Calculated properties

At the HSEsol level, tetragonal Cr5B3 in I4/mcm shows a net magnetic moment μ of 0.36 μ_B/atom.